Computed values

Q: What does DFT (PBEsol) give for the (100) surface of Ni4CuSn [C2/m] (11.5 Å film)?
A: The calculated band gap is 0.00 eV.

Q: What does SevenNet-0 (machine-learned potential) give for BaMgO₂ [P3₁21]?
A: The bulk modulus is 74 GPa.

Task: estimate the r2SCAN meta-GGA result for AuSn₄Sb₂ [C2/m].
Answer: volume 29.3 Å³ per atom

Q: What does HSE06 hybrid DFT give for Zr₃W₃N₄(100) [C2] (d_slab = 15.7 Å) (remark: doubtful: it includes the strain energy of another functional's geometry)?
A: The surface energy is 2.08 J/m².

Q: What does r2SCAN meta-GGA give for zirconium-site niobium (NbZr) (6-fold site) in Sc₂Zr₃C₄ [C2/m] (1-in-9 replacement)?
A: The density of states within about 0.4 eV of the Fermi level is 0.327 states/eV per atom.

Task: estimate the PET-OMat-S (machine-learned potential) result for CoPt [P4/nmm].
Answer: bulk modulus 208 GPa

Q: What does SevenNet-0 (machine-learned potential) give for BaNb6AgO9 [Cm] (close pair)?
A: The interaction energy of the pair (negative for attraction) is 0.424 eV.

Task: estimate the HSE06 hybrid DFT result for Ca₅Pt₂(001) [C2/c] (d_slab = 11.2 Å) (remark: doubtful: it includes the strain energy of another functional's geometry).
Answer: surface energy 0.73 J/m²

Q: What does HSE06 hybrid DFT give for Ta₃Pd(100) [Cmmm] (d_slab = 5.2 Å)?
A: The density of states within about 0.2 eV of the Fermi level is 0.743 states/eV per atom.

Q: What does HSE06 hybrid DFT give for AuGaSe2 [Pna21]?
A: The calculated smallest direct gap is 2.204 eV.

Task: estimate the SG4 result for Y₉Cu₂Pd₂₂Au₃ [P1] (close dopant pair).
Answer: density of states within about 0.4 eV of the Fermi level 0.447 states/eV per atom

Task: estimate the HSE06 hybrid DFT result for LaCo₂Ga₅(010) [Immm] (d_slab = 10.2 Å).
Answer: work function 3.91 eV